Within MGGAC, Fe4Pd3Ni [I4/mmm] is found to have a total magnetic moment per atom of 1.74 μB per atom.
VTi2Si2C5 [P3m1] (same cell size and shape as NbTi2Si2C5) was studied in revTPSS, where its total magnetic moment per atom equals 0.07 μB per atom.
Within r2SCAN, SrMnSeO6 [P312] is found to have a total magnetic moment per atom of 0.33 μB per atom.
MnPtCu2 [P4/mmm] (external pressure of 2.5 GPa) was studied in PBEsol, where its total magnetic moment per atom equals 1.12 μB per atom.